First-principles data

1. WAlO4 in C2/m, +4.5% shear strain between [100] and [010]: r2SCAN+SOC calculated smallest direct gap 1.430 eV
2. AuLaS$_2$ in #11, under uniaxial strain of +3.6% in the [100] direction: HSEsol calculated smallest direct gap 2.252 eV
3. Pb4CdS3Se2 in I4mm, on the lattice of Pb4MgS3Se2: DFT (LDA) (remark: doubtful: the gap is so narrow that the bands may be crossed or inverted) calculated smallest direct gap 0.491 eV
4. KSeTeY in #160: DFT-HSE06 calculated smallest direct gap 3.099 eV